First-principles data

When GaV2O6 [P2_1/c] is calculated with r²SCAN, the average volume per atom is 9.9 Å³/atom.